Computed values

According to r2SCAN+rVV10, the etch step (*NH)SiF2(CH3) + HF(g) + NH3(g) → *NH2 + NH3(g) + SiF3(CH3)(g) (HF breaking the last Si-N back bond, with NH3 as the proton's relay) on α-cristobalite SiO2(101) with 4.9 single silanols per nm² (1.63 nm² cell) (remark: a proton is already shared or passed in the adsorbed state) has a zero-point vibrational energy (ZPVE) correction to the barrier height from the adsorbed state of -0.08 eV and a zero-point energy correction to the co-adsorption energy of the two reactant molecules of 0.23 eV.

According to r2SCAN+rVV10, the etch step (*N)3SiF + HF(g) → (*N)2SiF2 + *NH (HF breaking the Si-N back bond, with a neighbouring group of the surface as the proton's relay) on non-crystalline Si3N4 with surface concentrations [NH2] = 4.3 nm⁻² and [NH] = 4.3 nm⁻² (site: Si, initial bonds: F 1.60 Å, N 1.73 Å, N 1.76 Å, N 1.78 Å, bond broken: 1.78 Å, cell area: 1.16 nm²) (remark: one patch of a glass that a learned potential made; one site of one small amorphous model; the surface is metastable, as it has a lower form) has a zero-point vibrational energy (ZPVE) correction to the barrier height from the adsorbed state of -0.02 eV, a ΔZPE (separated reactants → TS) of 0.04 eV and a zero-point vibrational energy (ZPVE) correction to the pre-reaction adsorption energy of 0.06 eV.

At the r2SCAN+rVV10 level, the etch step (*Ge)2GeCl2 + HCl(g) → (*Ge)GeCl3 + *GeH (HCl breaking the Ge-Ge back bond; once the site has reacted with 1 HCl) on Ge(111):H (1 H per top Ge) (A_cell = 1.25 nm²) shows a zero-point vibrational energy (ZPVE) correction to the barrier height from the adsorbed state of -0.11 eV, a ΔZPE (separated reactants → TS) of -0.07 eV, a zero-point vibrational energy (ZPVE) correction to the pre-reaction adsorption energy of 0.04 eV and a change in zero-point energy from the separated reactants to the product of 0.04 eV.